DFT results

## Hf on Si's site near the interface of monoclinic HfO2(001) on amorphous SiO2, at a depth of 1.6 Å in amorphous SiO$_2$ from interface 2, 4-fold coordinated by O
TASK results
remark: one site in one model; includes a wider rearrangement of the stack; its depth differs with its charge; the same calculation in HSE06 missed its lab check
effective correlation energy U_eff at charge state 0: 5.88 eV